Task: estimate the transition-state theory on rev-vdW-DF2//r2SCAN+rVV10 result for the etch step (*O)SiF3 + HCl(g) + H2O(g) → *OH + H2O(g) + SiClF3(g) (HCl breaking the last Si-O back bond, with H2O as the proton's relay; once the site has reacted with 2 HF) on amorphous SiO2 with 4.1 OH per nm² (at a site where one Si atom starts bonded to F at 1.56, F at 1.57, F at 1.57, O at 1.60 Å, 1.45 nm² cell) (remark: r2SCAN+rVV10 missed its lab check on barriers; one patch of a glass that a learned potential made; one site of one small amorphous model; the products lie above the transition state; the surface is metastable, as it has a lower form).
Answer: log10 of the unimolecular rate constant in s⁻¹ at 25 °C, adsorbed state to transition state -4.4, log10 of the unimolecular rate constant in s⁻¹ at 250 °C, adsorbed state to transition state 2.5 and log10 of the unimolecular rate constant in s⁻¹ at 600 °C, adsorbed state to transition state 6.3

Task: estimate the transition-state theory on r2SCAN+rVV10 result for the etch step (*Si)SiF3 + Cl(g) → *Si• + SiClF3(g) (Cl• breaking the last Si-Si back bond; once the site has reacted with 2 F2) on Si(110) terminated with one F per outermost Si atom (1.25 nm^2 surface supercell) (remark: this method missed its lab check on barriers; a barrierless path may exist; semilocal DFT tends to lower or remove radicals' barriers).
Answer: log10 of the unimolecular rate constant in s⁻¹ at 25 °C, adsorbed state to transition state 8.8 and log10 of the unimolecular rate constant in s⁻¹ at 250 °C, adsorbed state to transition state 10.3

Task: estimate the transition-state theory on r2SCAN+rVV10 result for the etch step (*Si)SiCl3 + *Ge-Cl → *Si-*Ge + SiCl4(g), where the two that stay were already bonded before the step (SiCl4 leaving, with a neighbour's Cl; once the site has reacted with 2 Cl2) on Si0.5Ge0.5(100)-(2×1), with one Cl on each dimer atom (at the Si that starts bonded to Cl at 2.05, Cl at 2.05, Cl at 2.06 and Si at 2.46 Å, whose 2.46 Å bond breaks, 1.22 nm² cell) (remark: this method missed its lab check on barriers; includes the strain of a crowded layer; one random arrangement of the alloy).
Answer: base-10 logarithm of the rate constant k (s⁻¹) for crossing the activation barrier at 25 °C 2.8, base-10 logarithm of the rate constant k (s⁻¹) for crossing the activation barrier at 250 °C 7.5 and base-10 logarithm of the rate constant k (s⁻¹) for crossing the activation barrier at 600 °C 10.1

Q: What does transition-state theory on RPBE//r2SCAN+rVV10 give for the etch step *TaF + *F → TaF2(g) (the Ta is an adatom, and takes F from the terrace) on Ta(110) with its terrace covered by 0.8 F per nm² (1.23 nm^2 surface supercell) (remark: not checked against measurements; a higher saddle may lie on the way; its electronic state is in doubt; the products lie above the transition state)?
A: The log10 of the barrier-crossing rate constant in s⁻¹ at 25 °C is 1.5, the log10 of the barrier-crossing rate constant in s⁻¹ at 250 °C is 6.1 and the log10 of the barrier-crossing rate constant in s⁻¹ at 600 °C is 8.5.

Q: What does transition-state theory on HSE06-D3(BJ)//r2SCAN+rVV10 give for the reaction O-H* + (O)2AlMe* → (O)3Al* + CH4 (later ligand exchange; following O-H* + AlMe3 → O-AlMe2* + CH4 and then O-H* + O-AlMe2* → (O)2AlMe* + CH4; the grafted Al is bonded to two O and one OH of the surface) on hydroxylated α-Al2O3 substrate, (0001) face, bridging OH site density 15.3 nm⁻² (periodic surface cell, 1.37 nm²) (remark: r2SCAN+rVV10 missed its lab check on barriers)?
A: The log₁₀ of the first-order rate constant for barrier crossing at 100 °C, in s⁻¹ is -0.2, the log₁₀ of the first-order rate constant for barrier crossing at 200 °C, in s⁻¹ is 2.6, the log₁₀ of the first-order rate constant for barrier crossing at 300 °C, in s⁻¹ is 4.4 and the log₁₀ of the first-order rate constant for barrier crossing at 400 °C, in s⁻¹ is 5.7.

Task: estimate the transition-state theory on r2SCAN+rVV10 result for the reaction O-H* + Ti(OiPr)4 → O-Ti(OiPr)3* + iPrOH (first ligand exchange) on hydroxylated monoclinic HfO2(-111), with 2.3 terminal OH, 2.3 bridging OH and 2.3 H2O per nm² (1.31 nm² cell) (remark: this method missed its lab check on barriers; a higher saddle may lie on the way).
Answer: log10 of the rate coefficient in s⁻¹ for crossing the barrier out of the adsorbed state at 100 °C 4.3, log10 of the rate coefficient in s⁻¹ for crossing the barrier out of the adsorbed state at 200 °C 6.1, log10 of the rate coefficient in s⁻¹ for crossing the barrier out of the adsorbed state at 300 °C 7.3 and log10 of the rate coefficient in s⁻¹ for crossing the barrier out of the adsorbed state at 400 °C 8.1

Q: What does transition-state theory on HSE06-D3(BJ)//r2SCAN+rVV10 with a ωB97M-V cluster correction give for the etch step (*Ge)GeH(OH)2 + HF(g) + H2O(g) → *GeH + GeHF(OH)2(g) + H2O(g) (HF breaking the last Ge-Ge back bond, with H2O as the proton's relay) on Ge(111) with a single hydrogen atom chemisorbed on each first-layer germanium atom (supercell cross-section 1.25 nm²) (remark: r2SCAN+rVV10 missed its lab check on barriers; this method's largest rise lies between other states)?
A: The common logarithm of the rate coefficient in s⁻¹ for crossing the barrier from the adsorbed state at 25 °C is -15.4, the common logarithm of the rate coefficient in s⁻¹ for crossing the barrier from the adsorbed state at 250 °C is -3.2 and the common logarithm of the rate coefficient in s⁻¹ for crossing the barrier from the adsorbed state at 600 °C is 3.3.

Q: What does transition-state theory on HSE06-D3(BJ)//r2SCAN+rVV10 give for the ligand transfer O* + SiF4 → O-SiF3* + F*, which hands F to a top Zr atom (originally bonded to 6 O) on bare monoclinic ZrO2(-111) (1.33 nm² cell) (remark: not checked against measurements; a higher saddle may lie on the way; the saddle covers only a later part of the step)?
A: The log10 of the unimolecular rate constant in s⁻¹ at 150 °C, adsorbed state to transition state is 11.9.

Q: What does transition-state theory on ωB97M-V//r2SCAN+rVV10 give for the reaction O-TiCl3* + H2O → O-TiCl2(OH)* + HCl (co-reactant's ligand exchange; following O-H* + TiCl4 → O-TiCl3* + HCl; the grafted Ti is bonded to one O and two OH of the surface) on hydroxylated hexagonal La2O3(0001) at a coverage of 10.0 OH per nm² (periodic surface cell, 1.20 nm²) (remark: r2SCAN+rVV10 missed its lab check on barriers; the barrier may be largely the molecule's release from another site; the products lie above the transition state)?
A: The log10 of the rate coefficient in s⁻¹ for crossing the barrier out of the adsorbed state at 400 °C is 7.8.

Q: What does transition-state theory on r2SCAN+rVV10 give for the etch step (*N)2(*NH)SiH + HF(g) + NH3(g) → (*N)(*NH)SiHF + *NH + NH3(g) (HF breaking the Si-N back bond (to *N), with NH3 as the proton's relay) on (0001) β-Si3N4 bearing 6.0 Si-H bonds and 6.0 NH groups per nm² (supercell cross-section 1.50 nm²) (remark: this method missed its lab check on barriers)?
A: The common logarithm of the rate coefficient in s⁻¹ for crossing the barrier from the adsorbed state at 25 °C is -6.7, the common logarithm of the rate coefficient in s⁻¹ for crossing the barrier from the adsorbed state at 250 °C is 0.8 and the common logarithm of the rate coefficient in s⁻¹ for crossing the barrier from the adsorbed state at 600 °C is 4.7.

Task: estimate the transition-state theory on RPBE//r2SCAN+rVV10 result for the reaction F* + SiMe3* → SiMe3F (ligand's removal by a reducing agent's fragment; following SiMe3F → SiMe3* + F*; the grafted Si is bonded to three W of the surface) on bare W(110) facet (periodic surface cell, 1.13 nm²) (remark: not checked against measurements).
Answer: log₁₀ of the first-order rate constant for barrier crossing at 100 °C, in s⁻¹ 2.6, log₁₀ of the first-order rate constant for barrier crossing at 200 °C, in s⁻¹ 4.9, log₁₀ of the first-order rate constant for barrier crossing at 300 °C, in s⁻¹ 6.3 and log₁₀ of the first-order rate constant for barrier crossing at 400 °C, in s⁻¹ 7.3

Q: What does transition-state theory on RPBE//r2SCAN+rVV10 give for the reaction O-H* + O-TaCl4* → (O)2TaCl3* + HCl (later ligand exchange; following O-H* + TaCl5 → O-TaCl4* + HCl; the grafted Ta is bonded to one O and one OH of the surface) on non-crystalline InGaZnO4 bearing 6.9 surface OH groups per nm² (slab area 1.16 nm² per cell) (remark: r2SCAN+rVV10 missed its lab check on barriers; a lower path may exist; one patch of a glass that a learned potential made)?
A: The base-10 logarithm of the rate constant in s⁻¹ for crossing the activation barrier at 100 °C is 5.7, the base-10 logarithm of the rate constant in s⁻¹ for crossing the activation barrier at 200 °C is 7.3, the base-10 logarithm of the rate constant in s⁻¹ for crossing the activation barrier at 300 °C is 8.3 and the base-10 logarithm of the rate constant in s⁻¹ for crossing the activation barrier at 400 °C is 9.1.

Q: What does transition-state theory on HSE06-D3(BJ)//r2SCAN+rVV10 give for the reaction O-H* + O-Zn(OH)* → (O)2Zn* + H2O (condensation; following O-H* + ZnMe2 → O-ZnMe* + CH4 and then O-ZnMe* + H2O → O-Zn(OH)* + CH4; the grafted Zn is bonded to one O and one OH of the surface) on hydroxylated wz-ZnO(0001) with 5.6 bridging OH per nm² (periodic surface cell, 1.08 nm²) (remark: not checked against measurements; may be largely strain; the polar slab has an unscreened field; the products lie above the transition state)?
A: The log₁₀ of the first-order rate constant for barrier crossing at 100 °C, in s⁻¹ is -4.0, the log₁₀ of the first-order rate constant for barrier crossing at 200 °C, in s⁻¹ is -0.5, the log₁₀ of the first-order rate constant for barrier crossing at 300 °C, in s⁻¹ is 1.7 and the log₁₀ of the first-order rate constant for barrier crossing at 400 °C, in s⁻¹ is 3.2.

Task: estimate the transition-state theory on r2SCAN+rVV10 result for the reaction N-H* + MgCp2 → N-Mg(C5H5)* + CpH (first ligand exchange) on TiN(111) capped by a complete NH layer occupying the next N layer's sites (periodic surface cell, 0.93 nm²) (remark: this method missed its lab check on barriers).
Answer: log10 of the rate coefficient in s⁻¹ for the barrier crossing out of an intermediate at 100 °C 4.9, log10 of the rate coefficient in s⁻¹ for the barrier crossing out of an intermediate at 200 °C 6.5, log10 of the rate coefficient in s⁻¹ for the barrier crossing out of an intermediate at 300 °C 7.6 and log10 of the rate coefficient in s⁻¹ for the barrier crossing out of an intermediate at 400 °C 8.4

Task: estimate the transition-state theory on RPBE//r2SCAN+rVV10 result for the reaction Ga(C2H5)2* → GaC2H5* + H* + C2H4(g) (β-hydride elimination; the group's β H atom goes to a surface Ga atom that is three or more bonds from its site) at two bonded surface atoms (Ga-H and As-Ga(C2H5)2) on otherwise clean GaAs(110) (1.35 nm² cell) (remark: not checked against measurements).
Answer: log₁₀ of the first-order rate constant for barrier crossing at 400 °C, in s⁻¹ 3.3, log₁₀ of the first-order rate constant for barrier crossing at 550 °C, in s⁻¹ 5.0 and log₁₀ of the first-order rate constant for barrier crossing at 700 °C, in s⁻¹ 6.2

Q: What does transition-state theory on HSE06-D3(BJ)//r2SCAN+rVV10 give for the reaction Ga (adatom) + As (top layer) → Ga (top layer) + As (adatom) (an adatom's exchange into the top layer) on clean Si(001)-2×1, with its top layer of As (2.36 nm² cell) (remark: not checked against measurements)?
A: The log₁₀ of the first-order rate constant for barrier crossing at 400 °C, in s⁻¹ is 0.4, the log₁₀ of the first-order rate constant for barrier crossing at 600 °C, in s⁻¹ is 3.2, the log₁₀ of the first-order rate constant for barrier crossing at 800 °C, in s⁻¹ is 5.0 and the log₁₀ of the first-order rate constant for barrier crossing at 1000 °C, in s⁻¹ is 6.2.

Task: estimate the transition-state theory on rev-vdW-DF2//r2SCAN+rVV10 result for the reaction GaCH3(g) + NH2* → NH(GaH(CH3))* (insertion in a surface bond) at a surface In atom on InN(0001) with H background coverage around the reaction site (θ(H) = 3/4, H adsorbed on a neighbouring In atom, in-plane cell area 1.30 nm²) (remark: not checked against measurements; its electronic state is in doubt; the path was followed in a higher electronic state; the surface has already gained unpaired spins; the surface rearranged as it relaxed).
Answer: log10 of the rate coefficient in s⁻¹ for crossing the barrier out of the adsorbed state at 400 °C 3.6, log10 of the rate coefficient in s⁻¹ for crossing the barrier out of the adsorbed state at 550 °C 5.5 and log10 of the rate coefficient in s⁻¹ for crossing the barrier out of the adsorbed state at 700 °C 6.8

Task: estimate the transition-state theory on RPBE//r2SCAN+rVV10 result for the etch step (*N)(*O)2Si(NH2) + HF(g) + H2O(g) → (*O)2SiF(NH2) + *NH + H2O(g) (HF breaking the Si-N back bond, with H2O as the proton's relay) on a-Si2N2O slab carrying 1.7 NH2, 3.4 OH and 3.4 NH per nm² of surface (Si center, neighbors before reaction O (1.63 Å), O (1.64 Å), N (1.71 Å) and N (1.72 Å), scission of the 1.72 Å bond, 1.18 nm² cell) (remark: r2SCAN+rVV10 missed its lab check on barriers; a higher saddle may lie on the way; its edge-sharing tetrahedra may be unusually reactive; one patch of a glass that a learned potential made; one site of one small amorphous model; the surface is metastable, as it has a lower form).
Answer: common logarithm of the rate coefficient in s⁻¹ for crossing the barrier from the adsorbed state at 25 °C -11.0, common logarithm of the rate coefficient in s⁻¹ for crossing the barrier from the adsorbed state at 250 °C -1.1 and common logarithm of the rate coefficient in s⁻¹ for crossing the barrier from the adsorbed state at 600 °C 4.1

Q: What does transition-state theory on HSE06-D3(BJ)//r2SCAN+rVV10 give for the reaction F* + H* → HF(g) (recombinative desorption) at the two atoms of one dimer (Ge-F and Sn-H) on otherwise Cl-covered Ge(001)-2×1 (2.56 nm² cell) (remark: r2SCAN+rVV10 missed its lab check on barriers)?
A: The log₁₀ of the first-order rate constant for barrier crossing at 300 °C, in s⁻¹ is -1.3, the log₁₀ of the first-order rate constant for barrier crossing at 400 °C, in s⁻¹ is 0.9 and the log₁₀ of the first-order rate constant for barrier crossing at 500 °C, in s⁻¹ is 2.4.

Q: What does transition-state theory on HSE06-D3(BJ)//r2SCAN+rVV10 give for the reaction CH3* + H* → CH4(g) (recombinative desorption) at two bonded surface atoms (Ga-CH3 and N-H) on otherwise clean GaN(10-10) having one indium atom in the nearest like top site not bonded to the site (periodic surface cell, 1.32 nm²) (remark: r2SCAN+rVV10 missed its lab check on barriers)?
A: The log₁₀ of the first-order rate constant for barrier crossing at 700 °C, in s⁻¹ is 1.1, the log₁₀ of the first-order rate constant for barrier crossing at 900 °C, in s⁻¹ is 3.2 and the log₁₀ of the first-order rate constant for barrier crossing at 1100 °C, in s⁻¹ is 4.6.

Q: What does transition-state theory on r2SCAN+rVV10 give for the ligand transfer F* + NbCl5 → Cl* + NbFCl4, which hands Cl to a top Al atom (originally bonded to 6 F) on alpha-AlF3 (01-12), 6-fold coordinated site (1.92 nm^2 surface supercell) (remark: this method missed its lab check on barriers; a higher saddle may lie on the way; a lower path may exist; the products lie above the transition state)?
A: The log10 of the unimolecular rate constant in s⁻¹ at 150 °C, adsorbed state to transition state is -2.2, the log10 of the unimolecular rate constant in s⁻¹ at 250 °C, adsorbed state to transition state is 0.7 and the log10 of the unimolecular rate constant in s⁻¹ at 350 °C, adsorbed state to transition state is 2.6.